First-principles data

We ran r2SCAN-D4/SMD//B3LYP-D4 on the aqueous reaction HOOCCOOH + W(O)2(OH)(OW(O)2(OH)) → W(O)2(OH)(OC(O)(C(O)(OH))) + W(O)2(OH)2 (1 mol dm⁻³ in pure water, undissociated forms, no explicit solvent) (remark: checked against only a few measurements) and found that its free energy of reaction ΔG_r (T = 25 °C) is 33.9 kJ mol⁻¹.
When the aqueous reaction HBr + Zn(OH)(TeH)(H2O)2 → ZnBr(OH)(H2O)2 + TeH2 (undissociated molecules at 1 mol/L in pure water, no explicit solvent) is calculated with r2SCAN-D4/SMD//B3LYP-D4 (remark: checked against only a few measurements), the free energy of reaction ΔG_r (T = 25 °C) is -48.3 kJ mol⁻¹.